DFT results

Ba2Cu2BiS5(010) surface [C2/m], film thickness 8.1 Å by r2SCAN+D3(BJ)-ATM -> density of electronic states g(E) within roughly 0.2 eV on either side of the Fermi level 0.507 states/eV per atom
TiPd4 [I4/m] by WC -> density of electronic states g(E) within roughly 0.2 eV on either side of the Fermi level 1.008 states/eV per atom
PtSi (platinum monosilicide), (100) thin film, around 8 angstroms thick, outermost silicon swapped out for aluminum by DFT (r2SCAN) -> density of electronic states g(E) within roughly 0.2 eV on either side of the Fermi level 0.452 states/eV per atom
BaRh4Sn6(001) surface [I-42m], film thickness 9.6 Å by HSE12s -> density of electronic states g(E) within roughly 0.2 eV on either side of the Fermi level 0.480 states/eV per atom
Cr (elemental chromium) [Pm-3n], (001) facet, film thickness 12.9 Å by DFT (PBEsol) -> density of electronic states g(E) within roughly 0.2 eV on either side of the Fermi level 1.072 states/eV per atom
YNi4ZnSn2(11-20) surface [R-3m], film thickness 4.2 Å by DFT (r2SCAN) -> density of electronic states g(E) within roughly 0.2 eV on either side of the Fermi level 0.874 states/eV per atom
HfNbAg, (100) film, about 8 Å thick, with Li for the outermost Ag by vdW-DF-cx -> density of electronic states g(E) within roughly 0.2 eV on either side of the Fermi level 0.835 states/eV per atom
Y5GeTe4 [I4/m], (001) surface, 12.0 Å film by DFT (PBEsol) -> density of electronic states g(E) within roughly 0.2 eV on either side of the Fermi level 0.520 states/eV per atom
PtCu2Al2 [P3m1] by r2SCAN+SOC -> density of electronic states g(E) within roughly 0.2 eV on either side of the Fermi level 0.304 states/eV per atom
ZrNbCAs(11-20) surface [P-3m1], film thickness 5.0 Å by BEEF-vdW -> density of electronic states g(E) within roughly 0.2 eV on either side of the Fermi level 0.577 states/eV per atom
Sc3Pd7(100) surface [C2/m], film thickness 14.1 Å by DFT (PBEsol) -> density of electronic states g(E) within roughly 0.2 eV on either side of the Fermi level 0.387 states/eV per atom
TiV2, (10-10) thin film, around 13 angstroms thick, outermost vanadium swapped out for niobium by DFT (PBEsol) -> density of electronic states g(E) within roughly 0.2 eV on either side of the Fermi level 1.649 states/eV per atom
Hf2VC3 [I4/mmm] by DFT (PBEsol) -> density of electronic states g(E) within roughly 0.2 eV on either side of the Fermi level 0.378 states/eV per atom
La6Ag2Zn [P-3m1] by DFT (r2SCAN) -> density of electronic states g(E) within roughly 0.2 eV on either side of the Fermi level 1.096 states/eV per atom
Mg2YIn3(100) surface [Cmmm], film thickness 6.8 Å by hybrid DFT (HSE06) (remark: doubtful) -> density of electronic states g(E) within roughly 0.2 eV on either side of the Fermi level 0.473 states/eV per atom
Mn3N2 (trimanganese dinitride) [R-3c], (0001) facet, film thickness 9.1 Å by AM05 -> density of electronic states g(E) within roughly 0.2 eV on either side of the Fermi level 0.719 states/eV per atom, spin polarization around the Fermi energy 3.31 %, maximum local spin moment 2.528 μB